Computed values

Calculations on chalcopyrite CuAlTe<sub>2</sub>(001) covered by cubic Nb<sub>3</sub>Sn(100) with r2SCAN+rVV10 with HSE06 band edges (remark: this method failed a lab check: a barrier's change between two metals on one substrate) yield an n-type barrier height of 1.44 eV and a p-type barrier height of 0.668 eV.

With r2SCAN+rVV10 with HSE06 band edges, we obtain for monoclinic As<sub>2</sub>Te<sub>3</sub>(100) covered by tetragonal MoO<sub>2</sub>(100) (remark: this method failed a lab check: a barrier's change between two metals on one substrate) an n-type barrier height of 0.626 eV and a p-type barrier height of 0.0395 eV.

With r2SCAN+rVV10 with HSE06 band edges, we obtain for tetragonal AgIn<sub>5</sub>Se<sub>8</sub>(001) covered by cubic Pd<sub>3</sub>Sn(100) (remark: this method failed a lab check: a barrier's change between two metals on one substrate) an n-type barrier height of 0.450 eV and a p-type barrier height of 0.731 eV.

With r2SCAN+rVV10 with HSE06 band edges, we obtain for rhombohedral NaHoS<sub>2</sub>(0001) covered by face-centered cubic Au(111) (remark: this method failed a lab check: a barrier's change between two metals on one substrate; 4f levels left out) an n-type barrier height of 2.68 eV and a p-type barrier height of 0.430 eV.

Calculations on P4/mmm FePt(001) on Pm-3m ScF3(100) with r2SCAN+rVV10 with HSE06 band edges (remark: this method failed a lab check: a barrier's change between two metals on one substrate) yield an n-type barrier height of 2.08 eV and a p-type barrier height of 6.71 eV.

Calculations on monolayer WS2 on CoSi2(110) with r2SCAN+rVV10 with HSE06 band edges (remark: this method failed a lab check: a barrier's change between two contacts, against spectra) yield an n-type barrier height of 0.846 eV and a p-type barrier height of 1.22 eV.

Calculations on cubic CrN(100) covered by face-centered cubic Pd(110) with r2SCAN+rVV10 with HSE06 band edges (remark: this method failed a lab check: a barrier's change between two metals on one substrate) yield an n-type barrier height of 0.439 eV and a p-type barrier height of 1.18 eV.

Calculations on Ni(111) on Al-ended LiAlO2(101) (γ-LiAlO2 structure) with r2SCAN+rVV10 with HSE06 band edges yield an n-type barrier height of 3.27 eV.